Simulation summary

A Ga atom (bonded to 4 O at 1.85 to 1.88 Å) in amorphous InGaZnO4 of low density (4.75 g/cm³) (defect-free, quenched sample 5) was studied in r2SCAN with semicore states (remark: such values missed their lab check; a learned potential made the glass), where its ⁷¹Ga NMR quadrupolar coupling parameter C_Q equals 6.5 MHz.